DFT results

crystal; space group; case; method; remark; result
Ba2Nb5O9; P4/mmm; F substituting for O (site 4 of 4), 1 in 18; HISS; -; electronic density of states near the Fermi level (within about 0.4 eV) 0.122 states/eV per atom
Co5Fe9Mn2; P4/mmm, No. 123; neutral Va_Mn defect (site 2 of 2), 32 atoms/cell; GGA-PBEsol; -; "electronic density of states near the Fermi level (within about 0.4 eV) 0.912 states/eV per atom; spin polarization ratio near the Fermi energy -4.83 %; net μ_spin per cell 65.84 μ_B; maximum atom-resolved spin moment 2.654 μ_B"
InPt2Mg; I4/mmm, No. 139; neutral Va_Mg defect, 32 atoms/cell; HSE06; -; electronic density of states near the Fermi level (within about 0.4 eV) 0.223 states/eV per atom
Co6Fe5Si; Immm, No. 71; neutral Va_Fe defect (site 2 of 3), 24 atoms/cell; r2SCAN+rVV10; -; "electronic density of states near the Fermi level (within about 0.4 eV) 0.365 states/eV per atom; spin polarization ratio near the Fermi energy -11.49 %; net μ_spin per cell 44.17 μ_B; maximum atom-resolved spin moment 3.053 μ_B"
ZnPd4Sr2Si3; P-4m2, No. 115; -; HISS; -; electronic density of states near the Fermi level (within about 0.4 eV) 0.371 states/eV per atom
ScY4As5; I4/m, No. 87; Ca_Sc defect, 1 of 4 replaced; LDA; -; electronic density of states near the Fermi level (within about 0.4 eV) 0.165 states/eV per atom
HfTi3Ge2Si6; C2; neutral Si vacancy (next to 4 Ge, 1 Hf, 5 Si and 4 Ti), 36-atom cell; HSE06; -; electronic density of states near the Fermi level (within about 0.4 eV) 0.322 states/eV per atom
BaRuO3; P63mc; Fe substituting for Ru, 16.7% Fe; r²SCAN; doubtful: the cells may be in different spin or electronic states, so their differences needn't come from the stated change; "electronic density of states near the Fermi level (within about 0.4 eV) 0.389 states/eV per atom; spin polarization ratio near the Fermi energy 3.48 %; net μ_spin per cell 0.334 μ_B; maximum atom-resolved spin moment 2.035 μ_B"